formula  theory  dopant drive-in [nm]  sheet resistivity [Ω/sq]  dopant profile abruptness at the junction [nm/decade]  activated dopant concentration at the surface [10¹⁹ cm⁻³]
20 nm of Si with 1×10²¹ cm⁻³ P on 1×10¹⁸ cm⁻³ B, after 0.003 s at 1250 °C  VASP (r2SCAN) with the Fermi model  14.7  182  1.19  33.8
20 nm of Si with 1×10²¹ cm⁻³ P on 1×10¹⁷ cm⁻³ Ga, after 0.05 s at 1150 °C  Ours   (PBEsol)  11.7  210  0.870  32.5
Si with an initial P concentration of 6×10²⁰ cm⁻³ to a depth of 20 nm and a bulk In concentration of 5×10¹⁷ cm⁻³ after 0.0035 s of diffusion at 1250 °C  Ours   (PBEsol)  8.67  210  0.911  40.5
20 nm of Si with 1×10²⁰ cm⁻³ As on 1×10¹⁸ cm⁻³ B, after 20 s at 1000 °C  VASP (r2SCAN) with the Fermi model  14.5  533  1.96  7.38